Simulation summary

| Compound | Space group | System | Theory | Remark | Result | measured |
|---|---|---|---|---|---|---|
| CsCl-type VRu | - | (111) plane strained biaxially by -3%, remaining dimensions unchanged | DFT (LDA) | - | density of electronic states g(E) within roughly 0.2 eV on either side of the Fermi level 1.478 states/eV per atom; Fermi-surface average of v_F 3.285 10⁵ m/s | - |
| Tl2SiSe3 | P-1 | - | MACE-MPA-0 (machine-learned potential) | - | mean atomic volume 32.5 A^3/atom | - |
| CoPbF6 | R-3, rhombohedral | - | DFT (LDA) | - | density of electronic states g(E) within roughly 0.2 eV on either side of the Fermi level 0.896 states/eV per atom; spin polarisation near the Fermi level -77.33 %; maximum spin magnetic moment on a single atom 2.627 μ_B | - |
| Ga2Al5P7 | Imm2, orthorhombic | - | DFT-PBEsol | - | incompressibility 86 GPa | - |
| Sc2InAlN4 | Pm, monoclinic | (010) in-plane biaxial strain of +1.5% | DFT-r2SCAN | - | strain energy E_s 4.047 meV per atom; avg. in-plane stress (+ = tension) 3.430 GPa | - |
| Ti2Mo2N3 | I4/mmm, tetragonal | - | DFT-r2SCAN | - | lattice parameter along the a axis 4.230 angstrom; cell length c 8.358 angstrom; mass per unit volume 7.321 g/cm^3; average distance from each atom to its closest neighbor 2.091 angstrom | - |
| Sc3Al2GaN6 | P3m1, trigonal | - | r2SCAN+D3(BJ) | - | ε(0) 11.3 | - |
| GaP | P63/mmc, hexagonal | - | MS-B86bl | - | heat of formation 0.08 eV per atom | GaP (cubic, F-43m): formation enthalpy -102.5 kJ/mol (298 K) |
| K2MgZrS4 | P2/m, monoclinic | - | DFT-PBEsol | - | speed of sound (shear waves, polycrystal) 3.175 km/s; Θ_D (elastic) 371.8 K | - |
| Ge2N2O | I4/mmm | - | PBEsol+U | - | density of electronic states g(E) within roughly 0.2 eV on either side of the Fermi level 0.129 states/eV per atom | - |
| Ca2GeSiN4 | I-4, tetragonal | - | DFT-PBEsol | - | lowest zone-center optical phonon frequency (negative if imaginary) 148.8 cm⁻¹; mean electronic dielectric constant ε_∞ 5.379; long-wavelength index of refraction (isotropic average) 2.319; refractive index difference n_e − n_o -0.055 | - |
| La3NOSe2 | C2/m | - | r2SCAN+D3(BJ)-ATM | - | CBM effective mass 0.84 m0 | - |
| ordered Si0.5Ge0.5 | Imm2, orthorhombic | - | DFT-PBEsol | - | mean atomic volume 22.5 A^3/atom | - |
| SrAlLaIn | P4mm, tetragonal | - | DFT-r2SCAN | - | mass per unit volume 4.985 g/cm^3; average distance from each atom to its closest neighbor 3.374 angstrom; lattice parameter along the a axis 3.915 angstrom; cell length c 8.006 angstrom; average Al-site bond length (14 nearest neighbors) 3.619 angstrom | - |
| InGaB2N4 | I-42m, tetragonal | - | DFT-r2SCAN | - | CBM effective mass 0.28 m0 | - |
| In2Te5 | C2/m, monoclinic | - | rVV10 | - | CBM effective mass 0.26 m0 | - |
| Ba3Sb2O8 | R-3m, rhombohedral | (0001) in-plane biaxial strain of +2.4% | DFT-HSE06 | - | computed min. direct gap 4.628 eV; strain energy E_s 5.968 meV per atom; avg. in-plane stress (+ = tension) 2.184 GPa | - |
| Sc3Zn | I4/mmm, tetragonal | - | DFT-HSE06 | doubtful: it relaxed to a cell whose proportions differ from the given one's by over 8%; without LO-TO splitting | top zone-centre optical mode 283 cm⁻¹ | - |
| CdNiSnSe4 | I-4, tetragonal | keeping the CdZnSnSe4 lattice | DFT-r2SCAN | - | net magnetic moment μ 0.29 μ_B/atom | - |
| Mg2GeSiP4 | I-4, tetragonal | - | AK13 | - | harmonic average of the effective mass of holes over crystal directions 0.504 m0 | - |
| PdSe | P42/mmc, tetragonal | at 6 GPa | DFT-r2SCAN | - | density of electronic states g(E) within roughly 0.2 eV on either side of the Fermi level 0.241 states/eV per atom; Fermi-surface average of v_F 2.780 10⁵ m/s; direction-averaged Drude plasma frequency 1.521 eV; in-plane Drude plasma frequency 1.317 eV; bare c-axis plasma frequency ω_p,c 1.865 eV; orientationally averaged ρλ figure of merit 72.00 10⁻¹⁶ Ω m² | - |
| MgHg4STe4 | Imm2, orthorhombic | -3% axial strain in the [001] direction | N12 | - | lowest zone-center optical phonon frequency (negative if imaginary) 12.11 cm⁻¹ | - |
| orthorhombic Ti3Sn | - | - | r2SCAN+rVV10 | - | density of electronic states g(E) within roughly 0.2 eV on either side of the Fermi level 1.031 states/eV per atom | - |
| Ba2ZnSeO6 | Fm-3m | +2.4% biaxial strain in the (001) plane, other dimensions held | DFT-r2SCAN | - | strain energy E_s 11.04 meV per atom; avg. in-plane stress (+ = tension) 5.176 GPa | - |
| Zr3C2 | R3m, rhombohedral | - | DFT-PBEsol | - | incompressibility 146 GPa | - |
| cubic spinel ZnGa2O4 | - | - | DFT-PBEsol | - | mean atomic volume 10.4 A^3/atom | - |
| BaSrW2O8 | I-4 | - | DFT (LDA) | - | mixing energy relative to BaWO4 and SrWO4 in the I41/a structure 9.111 meV per atom; maximum phonon frequency at Γ (simulation cell) 935.5 cm⁻¹ | - |
| Ta4CuNi2 | Cmmm, orthorhombic | - | DFT-HSE06 | - | incompressibility 213 GPa | - |
| Rb2LiTeH | P4/mmm, tetragonal | - | PET-OMat-S (machine-learned potential) | - | mean atomic volume 30.7 A^3/atom | - |
| MgCd2HgTe4 | P-42m | at 4 GPa | r2SCAN+D3(BJ) | - | computed min. direct gap 1.349 eV | - |
| CaRuRhP2 | I-4m2, tetragonal | - | HSE03 | - | mean atomic volume 15.6 A^3/atom | - |
| VO3 | R-3m, rhombohedral | - | vdW-DF | doubtful: it includes the strain energy of another functional's geometry | heat of formation -1.96 eV per atom | - |